Computed values

crystal & symmetry & theory & result \\
\hline
ZrW2Fe9 & R-3m & r²SCAN & saturation magnetic polarisation J$_s$ 1.52 T; electron spin polarisation at ε$_F$ 16 % \\
orthorhombic ScTi$_2$Ir$_2$ & Cmcm & r²SCAN & saturation magnetic polarisation J$_s$ 0.063 T; electron spin polarisation at ε$_F$ 0.0 % \\
Ti4VIr5 & Pmmm & r²SCAN & saturation magnetic polarisation J$_s$ 0.030 T; electron spin polarisation at ε$_F$ -13 % \\
monoclinic NiFeCl$_6$ & C2/m & r2SCAN+U+rVV10 & saturation magnetic polarisation J$_s$ 0.13 T \\